DFT-r2SCAN predicts that InAc₂TbO₆ (space group P2₁/c) has a hole effective mass mh* at 2° to the [101̄] axis of 1.4 mₑ, a mh* along b of 1.6 mₑ and a hole effective mass at 22 degrees from the direction perpendicular to the bc plane of 1.7 mₑ.
DFT-r2SCAN gives Ba3Mg2Au4Zn2 (space group P-3m1) an electronic DOS at the Fermi energy of 0.59 per eV per atom.
r2SCAN+U predicts that MnSrF₄ (space group Cmcm) has a separation of the two highest valence bands in the VBM spin channel of 0.00 eV.
r2SCAN+rVV10 predicts that RhNbTe₅ (space group Cmcm) has a per-atom electron population of the occupied Te(5p) states of 4.1 and a barycentre of the filled part of the Te 5p band referenced to the Fermi energy of -2.95 eV.
DFT-r2SCAN predicts that alpha-cristobalite SiO2 (space group P41212) has an n-type DOS effective mass of 0.54 mₑ, a Nc at 300 K of 9.9e+18 cm⁻³, an energy separation to the next conduction band of 2.96 eV, a mh* of 2.5 mₑ, a DOS effective mass m*_DOS (holes) of 2.2 mₑ and an effective density of states in the valence band at 300 K of 8.2e+19 cm⁻³.
DFT-r2SCAN gives Zn₂AgMgLa₄ (space group R3̄m) a visible light transmission (VLT) through a 10 nm film of 24 %, a width of the hyperbolic region of 0.00 eV and an average interband contribution to Im(ε) in the 800–2500 nm range of 33.
r2SCAN shifted to the HSE06 gap predicts that LiH₂PO₃ (space group Pna2₁) has a n(0) of 1.54, an ε∞ of 2.36, a real part of the complex refractive index at 589 nm of 1.55, a birefringence Δn at long wavelengths of 0.025, a birefringence Δn at 589 nm of 0.026 and an Abbe value of 75. Experiment gives LiH2PO3 (phase not stated) a refractive index of 1.575 (single crystal, at 530 nm, middle principal value).
r2SCAN+rVV10 gives KH₇C₃O₃ (space group C2/m) an E_hull of 167 meV per atom, an E_coh of 4.19 eV/atom and a density of 1.81 g/cm3.
r2SCAN with spin–orbit coupling gives Al₂K₃Sb₃ (space group Cmcm) a r2SCAN gap with SOC of 0.83 eV.
DFT-r2SCAN predicts that HfPtZn11 (space group C2/m) has an electronic DOS at the Fermi energy of 0.26 per eV per atom.
r2SCAN with spin–orbit coupling gives Rb2Hg3Sn2S8 (space group P21/c) a magnitude of the valence-band spin splitting of 0.00 meV, a valence-band spin-splitting constant of 0.00 eV Å, a conduction band spin-splitting energy of 0.00 meV and a spin-splitting coefficient αCB of 0.00 eV Å.
DFT-r2SCAN gives AlAuSm (space group Pnma) a plasma frequency of 3.25 eV, an RMS Fermi velocity of 3.80 ×10⁵ m/s, a figure of merit ρ0λ of 19.0 ×10⁻¹⁶ Ω m², a lowest Drude plasma frequency of 2.58 eV, an ωp,max of 4.15 eV and a resistivity × MFP along the best axis of 11.6 ×10⁻¹⁶ Ω m².